decomposition of adsorbed CH2C to adsorbed CH2 and adsorbed atomic carbon on the Mo(321) surface by RPBE//rev-vdW-DF2 (remark: not checked against measurements) -> reaction energy with each species adsorbed separately 0.16 eV
cyclo[C(C(C)(CH3))CHCHC(CH)CHCH]* + O* → cyclo[C(C(C)(CH3))CHCHC(C)CHCH]* + OH* on Ru(10-11) by r2SCAN+rVV10//rev-vdW-DF2 (remark: not checked against measurements) -> reaction energy with each species adsorbed separately 0.38 eV